Calculated properties

GaNiSc [P63/mmc, no. 194] by PET-OMat-S (machine-learned potential) → bulk modulus 104 GPa
SrPdBr6 [R-3] by DFT (PBEsol) → wavenumber of the lowest-lying optical phonon at the Brillouin zone centre (negative if imaginary) 47.96 1/cm